Calculated properties

Within HSE06 ΔSCF on r2SCAN+rVV10 geometries, a surface Si atom (bonded to 3 Si, and to O of the adsorbate; 2.1 Å below the adsorbate-free surface's top heavy atom) beside reacted MoO2Cl2 (turned into BrCl2MoO2 (with Br from the slab, on Si)) on Br-terminated Si(100)-(2×1) (one Br per dimer atom) (surface coverage 0.85 nm⁻²) (remark: its lab check passed, but had no case like this; other products may be lower) is found to have a Si 2p3/2 BE (vs. E_vac of the adsorbate-free surface, one-point calibration to experiment) of 105.63 eV and an E_B(Si 2p3/2) − E_B(substrate Si 2p3/2) of 0.81 eV.
A Si atom (in H2ISi; bonded to 2 H and I, and to N of the surface) of reacted SiH2I2 (split into H2ISi (on Al and N) and I (on Al)) on clean AlN(10-10) surface (surface coverage 1.08 nm⁻²) was studied in PBEsol ΔSCF on r2SCAN+rVV10 geometries (remark: its lab check passed, but had no case like this; other products may be lower), where its Si 2p3/2 BE (vs. E_vac of the adsorbate-free surface, one-point calibration to experiment) equals 106.30 eV.
Within r2SCAN ΔSCF on r2SCAN+rVV10 geometries, a Si atom (bonded to 2 H and 2 I, and to O of the surface) of intact adsorbed SiH2I2 on clean MgO(100) surface (surface coverage 0.71 nm⁻²) (remark: its lab check passed, but had no case like this) is found to have a Si 2p3/2 BE (vs. E_vac of the adsorbate-free surface, one-point calibration to experiment) of 106.05 eV.
Within PBEsol ΔSCF on r2SCAN+rVV10 geometries, a Si atom (bonded to 2 H and 2 N, and to O of the surface) of intact adsorbed SiH2(NEt2)2 on (-111)-oriented monoclinic ZrO2 after surface hydroxylation (4.5 × 10¹⁴ OH/cm² in bridging sites) (surface coverage 0.75 nm⁻²) (remark: its lab check passed, but had no case like this; a bond of the surface opens) is found to have a Si 2p3/2 BE (vs. E_vac of the adsorbate-free surface, one-point calibration to experiment) of 105.62 eV.
Within PBEsol ΔSCF on r2SCAN+rVV10 geometries, a Si atom (bonded to H and 3 N) of intact adsorbed SiH(NMe2)3 on fluorinated monoclinic HfO2(-111), with 18.3 F per nm² (coverage 0.76 per nm²) (remark: its lab check passed, but had no case like this; the surface is metastable, as it has a lower form; a bond of the surface opens) is found to have a Si 2p3/2 BE (vs. E_vac of the adsorbate-free surface, one-point calibration to experiment) of 108.98 eV.
A surface Si atom (bonded to Si and 4 Ti, and to Mo of the adsorbate; level with the adsorbate-free surface's top heavy atom; one of 2 alike) beside reacted MoCl5 (split into Cl3Mo (on Si and Ti) and 2 × Cl (on Ti)) on clean (001) face of TiSi2 in the C54 structure (surface coverage 0.64 nm⁻²) was studied in r2SCAN ΔSCF on r2SCAN+rVV10 geometries (remark: its lab check passed, but had no case like this; the thin slab distorts; the surface is metastable, as it has a lower form; may be in another magnetic state; other products may be lower), where its E_B(Si 2p3/2) (E_F = 0, calibrated to one experimental line) equals 98.77 eV, its E_B(Si 2p3/2) − E_B(substrate Si 2p3/2) equals -0.20 eV, its Si 2p3/2 initial-state shift vs. the substrate line equals 0.00 eV and its relaxation contribution to the Si 2p3/2 chemical shift with respect to the substrate peak equals -0.20 eV.
Within PBEsol ΔSCF on r2SCAN+rVV10 geometries, a surface Si atom (bonded to 3 C, and to F of the adsorbate; level with the adsorbate-free surface's top heavy atom; one of 2 alike) beside reacted ClF3 (split into ClF (with no bond to the surface) and 2 × F (on Si)) on H-terminated 4H-SiC(0001) (one H per surface Si) (surface coverage 1.02 nm⁻²) (remark: other products may be lower) is found to have a Si 2p3/2 BE (vs. E_vac of the adsorbate-free surface, one-point calibration to experiment) of 106.15 eV and an E_B(Si 2p3/2) − E_B(substrate Si 2p3/2) of 0.57 eV.
A surface Si atom (bonded to 3 N, and to F of the adsorbate; 2.1 Å below the adsorbate-free surface's top heavy atom) beside reacted WF6 (split into F5W (on N) and F (on Si)) on amorphous Si3N4 terminated with 4.3 F and 4.3 NH per nm² (surface coverage 0.86 nm⁻²) was studied in r2SCAN ΔSCF on r2SCAN+rVV10 geometries (remark: its lab check passed, but had no case like this; one small patch, and a learned potential made the glass; the surface is metastable, as it has a lower form; other products may be lower), where its Si 2p3/2 BE (vs. E_vac of the adsorbate-free surface, one-point calibration to experiment) equals 107.23 eV, its E_B(Si 2p3/2) − E_B(substrate Si 2p3/2) equals 0.22 eV, its Si 2p3/2 initial-state shift vs. the substrate line equals -0.11 eV and its relaxation contribution to the Si 2p3/2 chemical shift with respect to the substrate peak equals 0.33 eV.
Within HSE06 ΔSCF on r2SCAN+rVV10 geometries, a surface Si atom (bonded to 3 Ge, and to O of the adsorbate; 0.6 Å below the adsorbate-free surface's top heavy atom) beside intact adsorbed CO2 on uncovered (100) face of Si0.5Ge0.5, reconstructed into asymmetric dimers with primitive (2×2) periodicity (surface coverage 0.82 nm⁻²) (remark: one random arrangement of the alloy) is found to have a Si 2p3/2 BE (vs. E_vac of the adsorbate-free surface, one-point calibration to experiment) of 104.69 eV and an E_B(Si 2p3/2) − E_B(substrate Si 2p3/2) of 0.46 eV.
Within RPBE ΔSCF on r2SCAN+rVV10 geometries, a Si atom (bonded to 2 C and 2 Cl) of intact adsorbed SiMe2Cl2 on adsorbate-free Ir (111) facet (surface coverage 0.98 nm⁻²) (remark: its lab check passed, but had no case like this; at best metastable, as a reacted form is lower) is found to have an E_B(Si 2p3/2) (E_F = 0, calibrated to one experimental line) of 101.62 eV.
Within HSE06 ΔSCF on r2SCAN+rVV10 geometries, a Si atom (bonded to 3 C and Cl) of intact adsorbed SiMe3Cl on β-Ga2O3 (010) surface without adsorbates (surface coverage 0.73 nm⁻²) (remark: its lab check passed, but had no case like this; the surface is metastable, as it has a lower form; at best metastable, as a reacted form is lower) is found to have a Si 2p3/2 BE (vs. E_vac of the adsorbate-free surface, one-point calibration to experiment) of 107.74 eV.
Within RPBE ΔSCF on r2SCAN+rVV10 geometries, a surface Si atom (bonded to 4 Ni and Si, and to C of the adsorbate; level with the adsorbate-free surface's top heavy atom; one of 2 alike) beside intact adsorbed pyrrole on clean NiSi(010) (Pnma setting, b the shortest axis) (surface coverage 0.89 nm⁻²) (remark: its lab check passed, but had no case like this; the thin slab distorts; the surface is metastable, as it has a lower form) is found to have an E_B(Si 2p3/2) (E_F = 0, calibrated to one experimental line) of 99.36 eV and an E_B(Si 2p3/2) − E_B(substrate Si 2p3/2) of -0.32 eV.
A surface Si atom (bonded to 3 O, and to O of the adsorbate; 1.6 Å below the adsorbate-free surface's top heavy atom) beside reacted CO (turned into CH2NO (with NH2 from the slab, on Si)) on (101) facet of SiO2 in the α-cristobalite phase capped with 4.9 NH2 per nm² (surface coverage 0.61 nm⁻²) was studied in HSE06 ΔSCF on r2SCAN+rVV10 geometries (remark: its lab check passed, but had no case like this; one of several forms of this termination; the surface is metastable, as it has a lower form; other products may be lower), where its Si 2p3/2 BE (vs. E_vac of the adsorbate-free surface, one-point calibration to experiment) equals 107.34 eV and its E_B(Si 2p3/2) − E_B(substrate Si 2p3/2) equals 0.30 eV.